Simulation summary

1. Ba3SrS4 (space group P4/mmm), (111) surface, ending in half a plane of BaS over BaS and SrS, from the bulk band edges: HSE06 hybrid DFT ionization energy 4.95 eV
2. Sc5Te4 (110) (space group #87), outermost layer Te, subsurface Sc: r²SCAN+rVV10 tensile surface stress averaged over directions -0.3 N/m
3. CaTa2O6 (space group Pnma): r2SCAN meta-GGA calculated least direct gap with spin-orbit coupling 4.06 eV
4. Ni7PdSi8 (space group #2), neutral Pd-site vacancy (VPd), Pd-rich limit: r2SCAN meta-GGA formation energy 1.98 eV
5. Sr5CaSe6 (space group C2/m), (010) surface, ending in Sr2Se2 over SrCaSe2: r²SCAN+rVV10 outer atoms move out from slab middle (Se) 0.01 Å, outer atoms move out from slab middle (Sr) -0.16 Å
6. Ba4Hf3O10 (space group I4/mmm), V on Hf's site, site 4e at 0 0 0.14: r²SCAN with HSE06 band edges unpaired electrons (charge +1) 0.00, unpaired electrons (charge 0) 1, unpaired electrons (charge -1) 2, unpaired electrons (charge -2) 3
7. K4GeSe4 (space group #218), Ba replacing K (BaK), crystallographic site 24i, (x, y, z) = (0.09, 0.35, 0.87): r²SCAN+rVV10 with HSE06 band edges unpaired electrons (charge +1) 0.00, unpaired electrons (charge 0) 1
8. YZn12 (110) (space group #139), outermost layer a half layer of Zn, subsurface 2 Zn and 2 Zn and, on the other side, outermost layer a half layer of Zn, subsurface YZn2: r2SCAN meta-GGA mean surface energy 1.34 J/m², mean tensile surface stress averaged over directions 0.4 N/m
9. Li2Mg2(SO4)3 (space group #60), Mg-site vacancy (VMg): r²SCAN with HSE06 band edges emission width at 300 K (electron capture at charge -1) 0.99 eV
10. Hf5N2 (331) (space group #15), outermost layer Hf5N2, subsurface Hf5N2: r2SCAN meta-GGA tensile surface stress averaged over directions 2.0 N/m
11. Mg2Al2S5 (space group P-3m1), interstitial H: r²SCAN+rVV10 with HSE06 band edges transition level above valence band (+1/-1) 1.35 eV, transition level below conduction band (+1/-1) 1.59 eV
12. Mg3BN3 (space group #123), Li replacing Mg (LiMg), Wyckoff position 2h (0.5, 0.5, 0.26): HSE06 hybrid DFT (remark: further charges may be stable) transition level above valence band (0/-1) 0.38 eV, transition level below conduction band (0/-1) 0.89 eV